DFT results

compound	symmetry	system	functional	remark	activation energy of diffusion at a fixed vacancy concentration [eV]
hafnium monocarbide	Fm-3m, #225	Mn diffusion by exchange with a vacancy, replacing carbon, with a carbon-site vacancy as its partner	PBEsol on r2SCAN geometries	the same calculation in r2SCAN missed its lab check	2.09